Computed values

According to r2SCAN0, trigonal strontium calcium fluoride SrCa2F6 [P-3m1] has a heat of formation of -4.3 eV atom⁻¹.

At the r²SCAN level, orthorhombic tantalum nickel carbide Ta2NiC2 [Immm] shows a heat of formation of 0.0 eV atom⁻¹.

At the HSE06 level, monoclinic cesium iron selenide CsFeSe2 [C2/c] shows a heat of formation of -1.0 eV atom⁻¹.

According to r²SCAN, Pt5SbTe4 [R3m] has a heat of formation of -0.4 eV atom⁻¹.